## gaseous SnH3(SMe)⁻, doublet, anion of: trihydrido(methanethiolato)tin
ωB97X-D3(BJ) results
shortest distance from the central tin atom to a ligand hydrogen atom: 1.751 Å
longest Sn–H distance from the central atom to a ligand: 1.832 Å
distance between the tin and sulfur atoms: 2.675 Å
smallest H–Sn–H valence angle: 97 °
max. bond angle H-Sn-H: 102 °
θ_min(H–Sn–S): 92 °

## gaseous SnH2(OMe2)⁻, doublet, in loosely held pieces, anion of: (dimethyl ether)dihydridotin
ωB97X-D3(BJ) results
closest Sn-H distance: 1.797 Å
distance between the tin and oxygen atoms: 5.077 Å